amorphous mixed oxide of indium, gallium and zinc in the atomic proportions 1:3:2, Ga atom (bonded to 4 O; 3.66 Å from the defect) at an O vacancy holding two H (charge +2; as one H on metal and a hydroxyl; the missing O was bonded to 2 Ga and 1 Zn; nearest metals Ga at 1.9 Å, Ga at 2.0 Å, Zn at 2.9 Å, Ga at 3.3 Å and Ga at 3.3 Å) | LAK on r2SCAN geometries (remark: such values missed their lab check; a learned potential made the glass) | ⁷¹Ga quadrupole coupling constant (C_Q): -14.0 MHz
α-cristobalite SiO2(101) surface with 4.9 single silanol groups per nm², C atom (in C6H19BHfN3O2; bonded to 3 H and N; one of 6 alike) of the adsorbed product of the step B-O-H* + Hf(NMe2)4 → B-O-Hf(NMe2)3* + HNMe2 (earlier: BCl3 binds at O-H and loses Cl as HCl, then H2O replaces the grafted group's Cl with OH, releasing HCl (twice)), coverage 0.61 per nm² | PBEsol ΔSCF on r2SCAN+rVV10 geometries (remark: its lab check passed, but had no case like this; the product may have lower forms) | EB(C 1s) (adsorbate-free surface E_vac = 0, calibrated to one experimental line): 290.74 eV
gas-phase ion-pair formation e⁻ + InCp → In⁺ + Cp⁻ + e⁻ | ωB97M-V//ωB97X-D3(BJ) (remark: not checked against measurements) | reaction threshold energy from thermochemistry at 0 K: 7.14 eV
the reaction SiH4* → SiH3* + H* on Si-terminated C54-TiSi2(111) precovered with 10.3 Cl per nm², 1.36 nm² cell | r2SCAN+rVV10//rev-vdW-DF2 (remark: the same calculation in rev-vdW-DF2 missed its lab check on clean surfaces' barriers; the surface itself rearranges; the layer rearranges into a lower form than its reference; the layer has a lower arrangement that the search missed; counts from the reactant's rearranged layer; the top may be too high, as its layer is in a higher form than the reactant's; may include a further rebuilding of the surface) | activation energy from the adsorbed reactant: 0.94 eV
dissociative electron capture by gaseous GaH2I to give GaH2 + I⁻ | ωB97M-V//ωB97X-D3(BJ) (remark: not checked against measurements) | reaction threshold energy from thermochemistry at 0 K: 0.27 eV
an isolated pair of neutral Co and Mo atoms, lowest electronic state found, spin-unrestricted | scalar-relativistic r2SCAN | expectation value of S² at a separation of 0.25 Å: 0.75 | expectation value of S² at a separation of 0.3 Å: 0.76 | expectation value of S² at a separation of 0.35 Å: 0.76 | expectation value of S² at a separation of 0.4 Å: 0.76 | expectation value of S² at a separation of 0.45 Å: 0.76 | expectation value of S² at a separation of 0.5 Å: 0.76
reaction Al(C2H5)(acac)* → Al(C2H5)* + acac* on Al-terminated RuAl(100), acac: acetylacetonate | rev-vdW-DF2 (remark: this method missed its lab check; only an estimate, as no saddle converged) | activation energy from the adsorbed reactant: 2.30 eV
anatase TiO2 (I41/amd), Pt-on-Ti substitution (Pt_{Ti}) | HSE (remark: a charge may not be stable) | spectral width of the emission at T = 300 K (e⁻ capture, initial q = +1): 0.58 eV